Calculated properties

With optB86b-vdW on r²SCAN geometries, we obtain for Nb diffusing interstitially in RhSi [Pnma] (lattice parameters b < a < c) (remark: not checked against measurements) a migration barrier Em (∥ [010]) of 1.22 eV, a migration barrier in all three dimensions of 1.76 eV, a highest saddle-point energy along the Nb diffusion path relative to bulk Nb of 4.74 eV, a relative energy of the true interstitial configuration, referenced to the most stable configuration with the atom on a host site of 0.70 eV and an Em for the direct interstitial mechanism, solute never residing on a host site of 0.52 eV.